Calculated properties

r²SCAN predicts that Bi2Mg3O6 in C2/m has an optical dielectric constant calculated with r2SCAN of 3.11.
r²SCAN predicts that zirconium(IV) nitride in R-3m has an optical dielectric constant calculated with r2SCAN of 9.68.
r²SCAN predicts that Sc2RuGe2 in C2/m has a bulk elastic modulus of 118 GPa.
HSEsol gives SrCuZnGaS4 in P31 an E_form of -1.18 eV atom⁻¹.
r²SCAN gives Ca7H12Cl2 in P-6 a magnetic moment of 0.00 μB per atom.
r²SCAN gives Cr2NbO3 in P4/mmm a maximum atomic magnetic moment μ_max of 2.23 Bohr magnetons, a J_s of 0.00 T, an abs((N_↑ − N_↓)/(N_↑ + N_↓)) at E_F of 0.00 % and an energy of the lowest non-ferromagnetic order relative to the ferromagnetic state of -153 meV per magnetic atom.
r²SCAN gives MgZnVO4 in Imma a calculated energy gap of 0.77 eV.
r²SCAN+rVV10 gives the (114) surface of AcCuBi2 in I4/mmm a work function φ of 3.88 eV.
optB86b-vdW gives platinum monobismuthide in Pmma a crystal density of 14.57 g/cm^3, an E_compound − E_competing phases of 81 meV atom⁻¹ and a density of states at the Fermi energy of 0.58 per eV per atom.
r²SCAN predicts that SrY2Zr6N9 in C2/m has a crystal density of 6.64 g/cm^3, an E_compound − E_competing phases of 24 meV atom⁻¹, an atomisation energy per atom of 6.70 eV atom⁻¹ and a density of states at the Fermi energy of 0.26 per eV per atom.
r²SCAN predicts that the (112) face of Al3O4(OH) in C2 (remark: may be polar) has a surface energy of 1.79 J m⁻².
r²SCAN+rVV10 predicts that Si16S31 in P1 has a mean atomic volume of 21.9 Å^3/atom.
r²SCAN gives Ag18AuHg3In6 in P63/m a crystal density of 10.84 g/cm^3, an E_compound − E_competing phases of 30 meV atom⁻¹, an atomisation energy per atom of 2.57 eV atom⁻¹ and a density of states at the Fermi energy of 0.30 per eV per atom.
r²SCAN gives the Li3Nb2VO6 (001) surface in Cmcm a surface energy of 1.22 J m⁻².
r²SCAN predicts that Al2SeS in R3m has an E_form of -0.92 eV atom⁻¹.
r²SCANh predicts that Mg15PtHf16N32 in P-4m2 has a mean atomic volume of 11.2 Å^3/atom.
r²SCAN predicts that ZrTa3N6 in P21/m has a crystal density of 10.88 g/cm^3, an E_compound − E_competing phases of 27 meV atom⁻¹, an atomisation energy per atom of 7.21 eV atom⁻¹ and a density of states at the Fermi energy of 0.17 per eV per atom.
HSE gives In2TeS2 in Cm a calculated energy gap of 0.00 eV.
r²SCAN+rVV10 gives GdIn23As8Se24 in Cm a mean atomic volume of 29.4 Å^3/atom.
r²SCAN gives CaYAlTiO6 in Pc a G of 116 GPa and a Young's modulus of 292 GPa.
r²SCAN gives Ac3Th5O14 in R-3m an E_form of -3.90 eV atom⁻¹.
r²SCAN predicts that SrRh in Cmcm has a magnetic moment of 0.00 μB per atom.
r²SCAN predicts that TiWC2 in R3m (species: O2) has a −ΔE_rxn for O2 uptake of 7.90 eV per molecule and a gravimetric O2 uptake in the first step of 4.2 %.
HSE gives In2AlP3 in Cmc21 a calculated energy gap of 2.26 eV.